Computed values

a-InGaO (In:Ga = 3:1), O atom (bonded to 3 In and 1 Ga at 2.10 to 2.20 Å), quenched sample no. 4, free of defects
functional: DFT (r2SCAN)
remark: such values missed their lab check; a learned potential made the glass
¹⁷O NMR quadrupolar coupling parameter C_Q: 2.32 MHz
EFG tensor asymmetry: 0.39

regular Hf-O bond near the a-HfO2/a-In2O3 interface, 2.0 Å into the amorphous HfO2 from interface 1, total charge 0, reaction: among the atoms of Hf-O + HF, a step that breaks In-O, In-O, In-O, In-O, In-O, Hf-O, Hf-O, Hf-F, Hf-O, Hf-O and Hf-F and forms In-O, In-O, In-O, In-O, Hf-O, Hf-O, Hf-F, Hf-F, Hf-O and Hf-O
functional: hybrid DFT (HSE06)
remark: one path at one site in one model; a more direct path may be much lower; may include a change elsewhere in the stack; not checked against measurements
forward activation energy: 1.43 eV
back-reaction barrier, Eb,rev: 0.80 eV

the gas-phase reaction Co(allyl)(CO)3 → Co(CO)3 + allyl
functional: CCSD(T)//PBE0-D3(BJ)
remark: not checked against measurements; a large T1 diagnostic; the program warned about an electronic state
DH_298 (bond dissociation enthalpy): 279.3 kJ/mol

isolated neutral As–Pd diatomic system, energy: CM frame, scattering: classical, potential: repulsive part, state: lowest found
functional: scalar-relativistic LDA
remark: not checked against measurements
cross section for momentum transfer at an energy of 100 eV: 4.35 Å²
cross section for momentum transfer at an energy of 300 eV: 2.86 Å²
cross section for momentum transfer at an energy of 1000 eV: 1.57 Å²
cross section for momentum transfer at an energy of 3000 eV: 0.830 Å²

*CH3OH → *CH3 + *OH on the Al-terminated (110) facet of Al3Ti
functional: rev-vdW-DF2
stretched C-O bond length in the TS geometry (bond breaking): 1.97 angstrom
ν_imag of the transition state (magnitude, slab frozen): 545 cm-1
net Bader charge of the adsorbate at the transition state: -0.58 e
ΔZPE‡ (forward): -0.14 eV

a free-standing (112) film of 6 cation layers cut from anatase (I41/amd) TiO2, with 1 H2O taken up on each face per 29 Å² cell
functional: one-shot HSE06 on r2SCAN+rVV10 orbitals and geometries
remark: not checked against measurements; these methods wrongly put other TiO2 phases below rutile
ΔE vs. bulk rutile (P42/mnm) + free H2O at 0 K: -4.7 meV per cation
bulk energy of the corresponding polymorph with respect to rutile (P42/mnm): -90.5 meV per cation

otherwise clean Si0.5Ge0.5(001)-2×1, strained to the lattice of Si (−2.0%), reaction CH2* → CH* + H* (decomposition of an adsorbed fragment; the group's H moves to a surface Si atom that is two bonds from its site) bridging the two atoms of one dimer (Si and Si), 2.36 nm² cell
functional: rev-vdW-DF2//r2SCAN+rVV10
remark: not checked against measurements; one random arrangement of the alloy
energy of reaction: 0.34 eV
reaction energy for forming the product at the most favourable site found: 0.16 eV

AlCl3 on the hydroxylated (0001) surface of hexagonal La2O3 carrying 10.0 OH groups per nm², 0.83 intact molecules per nm²
functional: r2SCAN+rVV10
remark: not checked against measurements; partly dissociated, with a bond stretched by over 18%; one of several forms of this termination; the surface is metastable, as it has a lower form; a bond of the surface opens
adsorption energy referenced to half a gas-phase Al2Cl6 molecule: -3.35 eV